| Formula | Space group | Theory | Calculated maximum bandgap in the neighbourhood of the Fermi energy [eV] | Calculated energy separation between the highest filled and lowest empty states [eV] |
|---|---|---|---|---|
| rhombohedral K$_{3}$Au$_{3}$Sb$_{2}$ | #166 | B3LYP | 2.106 | 2.106 |